Computed values

tetragonal Na4IrO4 (space group I4/m, No. 87) by r2SCAN -> magnetic moment 0.00 μB per atom